DFT results

Ag4 Pt1 Ti7 (space group C2/m)
functional: r2SCAN
remark: doubtful: it includes the strain energy of another functional's geometry
energy of mixing from Pt2Ag and Ti2Ag in the Cmmm structure: -148.7 meV/atom